Relaxed structures from a DFT study of Te on As's site at the As core of the Frank partial of vacancy type in GaAs (F-43m)

They can include metastable forms and reference structures, such as a clean host or a free molecule. Learned potentials proposed many of the starting structures, and made any amorphous part.

The defect in the dipole's cell (As307Ga308Te), relaxed in r2SCAN:
616
Lattice="21.3215 -21.2769 -1.8854 20.0624 21.2769 1.9412 0 0 16.0337" pbc="T T T"
As 23.97 -11.878 0.048
Ga 26.289 -11.044 0.024
As 26.292 -8.586 0.031
Ga 28.539 -7.619 0.004
As 33.069 -7.458 0.03
Ga 7.861 -6.64 0.042
Ga 35.273 -6.265 0.048
As 28.512 -5.209 0.022
Ga 24.01 -4.545 0.039
As 7.906 -4.176 0.032
Ga 30.556 -3.883 0.032
As 35.279 -3.738 0.048
Ga 3.354 -2.953 0.021
As 24.108 -2.111 0.035
Ga 29.543 -1.698 0.038
Ga 26.37 -1.223 0.023
As 3.485 -0.469 0.023
As 37.705 -0.358 0.045
As 19.102 -18.346 0.089
Ga 21.489 -17.583 0.09
As 21.582 -15.12 0.07
Ga 23.941 -14.342 0.056
Ga 16.948 -14.103 0.076
As 17.002 -11.638 0.07
Ga 19.349 -10.951 0.065
Ga 12.436 -10.401 0.071
As 19.381 -8.501 0.063
As 12.448 -7.949 0.081
Ga 21.703 -7.757 0.052
Ga 14.817 -7.388 0.061
As 21.71 -5.311 0.052
As 14.847 -4.956 0.056
Ga 17.195 -4.329 0.067
Ga 10.289 -3.727 0.097
Ga 37.637 -2.854 0.052
As 17.248 -1.909 0.076
Ga 19.563 -1.174 0.057
Ga 12.83 -0.611 0.192
Ga 15.011 2.137 0.215
Te 10.332 -1.188 0.823
As 12.669 1.755 0.832
Ga 9.469 7.563 1.781
As 7.351 6.186 1.936
As 14.095 7.655 1.917
As 9.532 10.024 1.871
As 16.308 11.026 1.945
Ga 11.684 11.328 1.908
Ga 27.455 -14.29 2.033
As 27.472 -11.788 2.038
Ga 29.686 -10.628 2.011
As 29.76 -8.163 2.029
Ga 25.152 -7.77 2.037
Ga 31.892 -6.79 2.039
As 25.152 -5.318 2.04
Ga 27.41 -4.39 2.025
As 31.887 -4.276 2.038
As 4.488 -3.839 2.03
Ga 6.869 -3.152 2.025
Ga 34.054 -2.937 2.045
As 27.734 -1.958 2.029
Ga 23.001 -1.249 2.042
As 7.006 -0.625 2.049
As 34.063 -0.309 2.038
Ga 4.708 0.322 2.048
Ga 38.947 0.45 2.046
Ga 31.875 0.991 2.029
As 22.995 1.179 2.042
Ga 25.301 1.955 2.029
As 4.944 2.82 2.01
As 32.156 3.475 2.021
Ga 7.359 3.61 2.014
Ga 34.542 4.029 2.023
As 25.305 4.363 2.019
As 18.548 4.526 2.039
Ga 27.651 4.932 2.018
Ga 20.833 5.307 2.022
As 34.653 6.516 2.012
As 27.727 7.366 2.002
As 20.849 7.746 1.988
Ga 30.107 7.869 2.006
Ga 23.163 8.485 1.993
Ga 16.34 8.584 1.957
As 30.126 10.327 1.997
As 23.188 10.926 1.978
Ga 25.527 11.608 1.987
Ga 18.614 11.867 1.96
As 25.559 14.052 1.978
As 18.637 14.322 1.951
Ga 20.977 15.107 1.961
As 21.043 17.565 1.953
As 22.667 -18.408 2.103
Ga 17.935 -17.493 2.092
As 25.113 -15.145 2.068
As 18.062 -15.015 2.08
Ga 20.424 -14.281 2.076
As 20.48 -11.817 2.067
As 13.549 -11.338 2.069
Ga 22.816 -11.048 2.054
Ga 15.903 -10.718 2.075
As 22.843 -8.59 2.053
As 15.926 -8.268 2.076
As 8.97 -7.57 2.053
Ga 18.274 -7.625 2.069
Ga 11.347 -7.04 2.101
As 18.298 -5.188 2.073
As 11.377 -4.598 2.135
Ga 20.613 -4.454 2.06
Ga 13.766 -4.134 2.083
As 20.693 -2.017 2.057
As 13.834 -1.739 2.133
Ga 16.174 -1.091 2.115
As 16.285 1.31 2.1
Ga 18.541 2.096 2.066
Ga 14.003 5.259 2.117
As 11.577 4.742 2.521
As 12.759 1.499 3.358
As 10.851 6.876 3.654
Ga 12.898 8.275 3.899
As 12.891 10.709 3.919
Ga 15.131 11.769 3.948
As 15.147 14.247 3.94
As 17.5 17.597 3.945
As 19.962 20.876 3.94
Ga 26.273 -11.041 4.043
As 26.281 -8.581 4.046
Ga 28.513 -7.586 4.025
As 33.075 -7.473 4.039
As 28.496 -5.187 4.038
Ga 24.017 -4.548 4.048
As 7.902 -4.157 4.044
Ga 30.554 -3.887 4.041
As 35.277 -3.74 4.046
Ga 3.339 -2.961 4.027
As 24.112 -2.113 4.049
Ga 29.547 -1.7 4.026
Ga 26.375 -1.228 4.043
As 3.438 -0.477 4.025
As 37.701 -0.356 4.049
Ga 1.121 0.397 4.008
As 30.536 0.498 4.04
Ga 35.356 0.512 4.034
As 26.404 1.153 4.042
Ga 15.047 2.107 4.025
As 8.551 2.603 4.027
As 35.615 3.044 4.031
Ga 3.738 3.654 3.995
As 28.738 4.12 4.041
As 21.921 4.454 4.034
Ga 31.127 4.48 4.037
Ga 24.226 5.196 4.039
Ga 17.436 5.346 4.04
As 31.213 6.939 4.016
Ga 33.579 7.479 4.018
As 24.274 7.625 3.998
As 17.441 7.779 3.982
Ga 26.614 8.279 3.986
Ga 19.736 8.587 3.993
As 26.642 10.711 3.985
As 19.748 11.034 3.971
Ga 29.017 11.252 4
Ga 22.074 11.798 3.98
As 22.115 14.252 3.97
Ga 24.468 14.969 3.982
Ga 17.465 15.128 3.952
Ga 19.869 18.399 3.952
As 19.099 -18.345 4.102
Ga 21.487 -17.584 4.107
As 21.577 -15.12 4.085
Ga 23.933 -14.341 4.074
Ga 16.947 -14.11 4.083
As 23.959 -11.877 4.063
As 17.004 -11.645 4.076
Ga 19.351 -10.954 4.073
Ga 12.45 -10.421 4.076
As 19.385 -8.504 4.071
As 12.471 -7.98 4.08
Ga 21.707 -7.759 4.06
Ga 14.829 -7.382 4.097
Ga 7.864 -6.629 4.05
Ga 35.274 -6.268 4.054
As 21.716 -5.313 4.061
As 14.86 -4.948 4.113
Ga 17.207 -4.335 4.09
Ga 37.634 -2.853 4.059
As 17.298 -1.917 4.103
Ga 19.598 -1.168 4.071
Ga 12.715 -0.787 4.116
Ga 8.215 0.097 4.111
As 19.578 1.263 4.095
Ga 21.872 2.02 4.05
As 15.176 4.502 4.08
Ga 10.278 -3.655 4.167
Ga 11.029 3.081 4.228
As 10.348 -1.23 4.772
Ga 28.618 1.83 4.799
Ga 9.559 7.317 5.78
As 9.598 9.87 5.827
As 7.347 6.14 5.893
As 13.996 7.523 5.933
Ga 11.684 11.304 5.921
Ga 27.494 -14.316 6.04
As 27.488 -11.807 6.031
Ga 29.715 -10.673 5.951
As 29.773 -8.193 6.001
Ga 31.891 -6.79 6.036
Ga 27.409 -4.38 6.048
As 31.889 -4.274 6.045
As 4.468 -3.848 6.035
As 27.749 -1.952 6.047
As 34.126 -0.338 6.049
Ga 4.652 0.334 6.026
Ga 31.936 0.871 6.041
Ga 25.23 1.914 6.038
As 4.947 2.817 5.993
As 32.154 3.412 6.03
Ga 7.377 3.587 6.006
Ga 34.528 4.019 6.034
As 25.346 4.343 6.025
Ga 27.675 5.064 6.023
Ga 20.811 5.293 6.038
As 34.651 6.506 6.026
As 27.712 7.46 6.01
As 20.859 7.735 5.994
Ga 30.109 7.884 6.015
Ga 16.25 8.514 5.975
Ga 23.17 8.485 5.999
As 30.136 10.335 6.007
As 23.19 10.925 5.986
As 16.282 10.977 5.958
Ga 25.534 11.59 5.994
Ga 18.59 11.842 5.971
As 25.565 14.041 5.987
As 18.623 14.304 5.961
Ga 20.964 15.094 5.97
As 21.03 17.555 5.961
As 22.686 -18.408 6.11
Ga 17.933 -17.492 6.103
As 25.135 -15.151 6.071
As 18.059 -15.012 6.092
Ga 20.419 -14.279 6.088
As 20.477 -11.815 6.08
As 13.547 -11.336 6.09
Ga 22.812 -11.044 6.068
Ga 15.906 -10.738 6.084
As 22.841 -8.586 6.067
As 15.937 -8.296 6.086
Ga 25.149 -7.763 6.052
As 8.976 -7.57 6.056
Ga 18.279 -7.636 6.082
Ga 11.364 -7.093 6.086
As 25.152 -5.312 6.056
As 18.306 -5.203 6.088
As 11.414 -4.667 6.085
Ga 20.616 -4.465 6.07
Ga 13.748 -4.008 6.105
Ga 6.84 -3.167 6.052
Ga 34.071 -2.953 6.052
As 20.691 -2.031 6.078
As 13.853 -1.562 6.136
Ga 22.995 -1.26 6.059
Ga 16.206 -1.035 6.093
As 6.914 -0.64 6.062
Ga 38.937 0.451 6.061
As 22.954 1.167 6.051
As 16.062 1.368 6.133
Ga 18.393 2.107 6.079
As 18.512 4.534 6.066
Ga 13.896 5.072 6.062
As 12.108 3.431 6.362
As 10.379 -1.192 7.321
Ga 28.617 1.83 7.273
As 10.708 6.851 7.835
Ga 8.318 0.183 7.945
Ga 12.827 8.194 7.93
As 12.874 10.658 7.931
As 15.139 14.239 7.949
Ga 26.289 -11.044 8.041
As 26.292 -8.585 8.048
Ga 28.538 -7.619 8.02
As 33.069 -7.459 8.047
As 28.511 -5.209 8.04
As 7.918 -4.166 8.039
Ga 30.556 -3.886 8.049
Ga 10.287 -3.616 7.985
Ga 3.346 -2.956 8.039
Ga 26.373 -1.224 8.047
As 3.467 -0.471 8.046
Ga 1.142 0.396 8.026
As 30.534 0.499 8.04
As 26.405 1.156 8.033
As 8.583 2.81 8.033
As 35.614 3.042 8.041
Ga 3.769 3.648 8.002
As 28.737 4.125 8.011
As 21.926 4.45 8.036
Ga 31.126 4.48 8.018
Ga 24.229 5.194 8.011
As 31.213 6.938 8.018
Ga 33.578 7.482 8.029
As 24.272 7.624 8.009
As 17.449 7.778 7.977
Ga 26.612 8.278 8.03
Ga 19.742 8.584 7.987
As 26.641 10.71 8.009
As 19.749 11.031 7.977
Ga 29.015 11.253 8.007
Ga 15.109 11.753 7.953
Ga 22.073 11.795 7.986
As 22.111 14.248 7.976
Ga 24.461 14.962 7.983
Ga 17.459 15.124 7.961
As 17.495 17.595 7.953
Ga 19.865 18.399 7.962
As 19.958 20.877 7.961
As 19.104 -18.346 8.107
Ga 21.493 -17.585 8.109
As 21.584 -15.121 8.089
Ga 23.942 -14.344 8.075
Ga 16.948 -14.105 8.098
As 23.97 -11.879 8.066
As 17.004 -11.64 8.095
Ga 19.35 -10.953 8.087
Ga 12.436 -10.407 8.096
As 19.383 -8.503 8.089
As 12.453 -7.958 8.11
Ga 21.705 -7.757 8.074
Ga 14.821 -7.391 8.078
Ga 7.869 -6.632 8.056
Ga 35.273 -6.265 8.066
As 21.713 -5.312 8.078
As 14.854 -4.961 8.08
Ga 24.013 -4.546 8.062
Ga 17.198 -4.331 8.086
As 35.277 -3.738 8.065
Ga 37.635 -2.854 8.071
As 24.112 -2.112 8.064
As 17.259 -1.912 8.105
Ga 29.546 -1.7 8.058
Ga 19.57 -1.175 8.082
Ga 12.694 -0.598 8.105
As 37.701 -0.358 8.071
Ga 35.356 0.511 8.064
As 19.574 1.257 8.052
Ga 21.869 2.016 8.053
As 15.111 4.519 8.108
Ga 17.386 5.348 8.073
Ga 14.956 2.114 8.232
Ga 10.729 4.333 8.15
As 12.604 1.738 8.884
Ga 9.473 7.562 9.792
As 7.36 6.182 9.945
As 14.095 7.653 9.934
As 9.533 10.023 9.886
Ga 11.684 11.327 9.925
Ga 27.462 -14.293 10.044
Ga 29.687 -10.627 10.025
As 29.761 -8.163 10.045
Ga 27.411 -4.391 10.045
As 4.497 -3.834 10.039
Ga 6.883 -3.156 10.034
As 7.109 -0.645 9.989
Ga 4.787 0.315 10.014
Ga 31.876 0.992 10.049
Ga 25.301 1.954 10.047
As 4.968 2.817 10.019
As 32.156 3.475 10.039
Ga 7.386 3.602 10.029
Ga 34.542 4.028 10.044
As 25.304 4.362 10.036
Ga 27.65 4.93 10.034
Ga 20.827 5.304 10.037
As 34.653 6.513 10.037
As 27.726 7.364 10.019
As 20.847 7.743 10.005
Ga 30.106 7.868 10.022
Ga 23.161 8.484 10.009
Ga 16.338 8.582 9.974
As 30.126 10.324 10.014
As 23.189 10.926 9.995
As 16.308 11.024 9.963
Ga 25.529 11.611 10.001
Ga 18.612 11.865 9.977
As 25.565 14.056 9.991
As 18.635 14.32 9.968
Ga 20.975 15.105 9.978
As 21.038 17.563 9.969
As 22.681 -18.411 10.117
Ga 17.938 -17.495 10.11
As 25.12 -15.153 10.081
As 18.064 -15.016 10.099
Ga 20.426 -14.283 10.094
As 20.482 -11.819 10.087
As 27.474 -11.79 10.052
As 13.545 -11.329 10.097
Ga 22.818 -11.05 10.073
Ga 15.9 -10.713 10.095
As 22.844 -8.592 10.073
As 15.92 -8.262 10.1
Ga 25.153 -7.772 10.057
As 8.964 -7.561 10.068
Ga 18.269 -7.621 10.09
Ga 11.319 -6.959 10.077
Ga 31.891 -6.788 10.055
As 25.154 -5.321 10.062
As 18.291 -5.184 10.098
As 11.325 -4.494 10.076
Ga 20.607 -4.454 10.081
As 31.887 -4.274 10.056
Ga 13.728 -4.108 10.076
Ga 34.054 -2.937 10.062
As 20.683 -2.017 10.086
As 27.735 -1.96 10.051
As 13.73 -1.715 10.066
Ga 22.993 -1.249 10.067
Ga 16.093 -1.08 10.093
As 34.062 -0.308 10.058
Ga 38.952 0.451 10.07
As 22.994 1.178 10.059
As 16.261 1.314 10.107
Ga 18.524 2.093 10.076
As 18.54 4.523 10.055
Ga 13.995 5.259 10.136
As 11.574 4.742 10.543
As 12.749 1.496 11.391
As 10.851 6.88 11.67
Ga 12.898 8.275 11.916
As 12.892 10.71 11.936
Ga 28.516 -7.585 12.042
Ga 3.364 -2.956 12.045
Ga 29.541 -1.695 12.043
Ga 12.559 -0.817 12.042
As 3.518 -0.473 12.024
Ga 8.375 0.06 12.013
Ga 1.175 0.391 12.018
Ga 15.037 2.107 12.041
As 8.556 2.599 12.037
Ga 3.754 3.642 12.008
As 21.918 4.453 12.049
As 31.212 6.94 12.034
Ga 33.577 7.486 12.041
As 24.274 7.626 12.014
As 17.441 7.779 11.999
Ga 26.615 8.283 12.001
Ga 19.736 8.587 12.01
As 26.643 10.716 12
As 19.75 11.035 11.988
Ga 29.019 11.26 12.014
Ga 15.131 11.77 11.965
Ga 22.076 11.8 11.996
As 15.148 14.248 11.957
As 22.119 14.255 11.985
Ga 24.473 14.974 11.996
Ga 17.467 15.129 11.97
As 17.503 17.598 11.963
Ga 19.874 18.399 11.973
As 19.97 20.876 11.969
As 19.105 -18.347 12.118
Ga 21.494 -17.588 12.12
As 21.582 -15.124 12.1
Ga 23.939 -14.346 12.087
Ga 16.947 -14.108 12.1
As 23.963 -11.88 12.079
As 17.003 -11.643 12.094
Ga 19.35 -10.953 12.09
Ga 26.277 -11.044 12.058
Ga 12.437 -10.371 12.086
As 26.285 -8.583 12.063
As 19.382 -8.503 12.089
As 12.439 -7.913 12.081
Ga 21.705 -7.759 12.077
As 33.074 -7.47 12.056
Ga 14.808 -7.354 12.107
Ga 7.865 -6.614 12.068
Ga 35.274 -6.266 12.071
As 21.714 -5.314 12.079
As 28.501 -5.186 12.056
As 14.818 -4.916 12.122
Ga 24.014 -4.547 12.066
Ga 17.175 -4.32 12.1
As 7.907 -4.151 12.055
Ga 30.556 -3.878 12.059
As 35.279 -3.738 12.063
Ga 10.255 -3.504 12.114
Ga 37.637 -2.853 12.076
As 24.108 -2.113 12.068
As 17.222 -1.9 12.104
Ga 19.543 -1.168 12.081
Ga 26.37 -1.229 12.061
As 37.704 -0.357 12.068
As 30.535 0.499 12.057
Ga 35.357 0.512 12.053
As 26.404 1.152 12.059
As 19.566 1.263 12.104
Ga 21.865 2.017 12.062
As 35.617 3.043 12.05
As 28.738 4.121 12.058
As 15.173 4.502 12.097
Ga 31.126 4.481 12.055
Ga 24.224 5.196 12.054
Ga 17.433 5.345 12.058
Ga 11.024 3.081 12.251
As 10.319 -1.199 12.802
Ga 28.617 1.83 12.816
Ga 9.556 7.322 13.792
As 9.598 9.873 13.844
As 7.349 6.141 13.908
Ga 11.684 11.307 13.937
As 27.489 -11.808 14.049
Ga 29.716 -10.672 13.969
As 29.775 -8.193 14.019
As 7.027 -0.621 14.04
As 4.955 2.81 14.012
As 32.154 3.413 14.047
Ga 7.375 3.587 14.006
As 25.346 4.346 14.041
Ga 27.676 5.067 14.039
As 34.651 6.508 14.043
As 13.997 7.525 13.951
As 27.713 7.465 14.026
As 20.861 7.736 14.011
Ga 30.112 7.891 14.031
Ga 16.252 8.517 13.992
Ga 23.173 8.487 14.016
As 30.133 10.345 14.023
As 23.192 10.928 14.003
As 16.284 10.981 13.975
Ga 25.536 11.597 14.01
Ga 18.593 11.846 13.988
As 25.567 14.048 14.003
As 18.629 14.308 13.977
Ga 20.972 15.1 13.986
As 21.048 17.561 13.977
As 22.687 -18.409 14.127
Ga 17.934 -17.493 14.117
As 25.135 -15.151 14.087
As 18.06 -15.013 14.106
Ga 20.421 -14.28 14.101
Ga 27.494 -14.316 14.055
As 20.478 -11.816 14.095
As 13.539 -11.317 14.093
Ga 22.813 -11.047 14.082
Ga 15.901 -10.728 14.096
As 22.841 -8.588 14.082
As 15.923 -8.283 14.093
Ga 25.149 -7.766 14.067
As 8.977 -7.556 14.075
Ga 18.27 -7.629 14.093
Ga 11.355 -7.013 14.109
Ga 31.891 -6.787 14.053
As 25.152 -5.315 14.071
As 18.289 -5.194 14.093
As 11.364 -4.571 14.086
Ga 20.604 -4.462 14.081
Ga 27.409 -4.382 14.063
As 31.89 -4.271 14.062
Ga 13.715 -3.981 14.134
As 4.496 -3.834 14.057
Ga 6.879 -3.139 14.064
Ga 34.072 -2.953 14.069
As 20.667 -2.028 14.08
As 27.746 -1.953 14.062
As 13.749 -1.535 14.119
Ga 22.978 -1.259 14.067
Ga 16.125 -1.043 14.118
As 34.124 -0.339 14.065
Ga 4.735 0.314 14.05
Ga 38.954 0.45 14.072
Ga 31.935 0.872 14.057
As 22.949 1.168 14.064
As 16.062 1.366 14.144
Ga 25.228 1.915 14.052
Ga 18.392 2.102 14.092
Ga 34.528 4.02 14.051
As 18.514 4.532 14.081
Ga 13.902 5.075 14.085
Ga 20.813 5.293 14.054
As 12.109 3.438 14.39
Ga 28.616 1.834 15.289
As 10.701 6.863 15.852
Ga 12.828 8.198 15.947
As 12.874 10.662 15.948
Ga 1.155 0.394 16.036
As 26.403 1.157 16.048
Ga 3.767 3.648 16.014
As 28.737 4.129 16.027
Ga 31.127 4.482 16.035
Ga 24.232 5.196 16.028
As 31.212 6.942 16.034
Ga 33.575 7.494 16.04
As 24.274 7.627 16.026
As 17.457 7.79 15.993
Ga 26.616 8.283 16.047
Ga 19.749 8.593 16.004
As 26.644 10.717 16.027
As 19.755 11.039 15.993
Ga 29.019 11.265 16.026
Ga 15.11 11.755 15.97
Ga 22.079 11.803 16.003
As 15.141 14.241 15.965
As 22.119 14.256 15.994
Ga 24.471 14.975 16.001
Ga 17.462 15.126 15.977
As 17.502 17.597 15.969
Ga 19.876 18.4 15.977
As 19.983 20.877 15.965
Ga 8.219 0.254 16.053
As 30.532 0.5 16.055
Ga 35.358 0.511 16.077
As 19.575 1.258 16.068
Ga 21.87 2.017 16.069
As 8.566 2.839 16.058
As 35.616 3.042 16.055
As 15.136 4.538 16.126
As 21.928 4.452 16.053
Ga 17.406 5.362 16.09
Ga 10.729 4.356 16.166
